Calculated properties

| Compound | System | Functional | Remark | ¹⁷O NMR quadrupolar coupling parameter C_Q [MHz] |
|---|---|---|---|---|
| low-density amorphous InGaZnO4 (4.75 g/cm³) | O atom (bonded to 3 In and 1 Zn; 3.85 Å from the defect) at an O vacancy holding two H (charge 0; as two H on metals; the missing O was bonded to 2 In and 1 Ga; nearest metals Ga at 1.7 Å, In at 2.0 Å, In at 2.4 Å, Ga at 3.3 Å and Zn at 3.8 Å) | HSE06 on r2SCAN geometries | such values missed their lab check; a learned potential made the glass | 1.52 |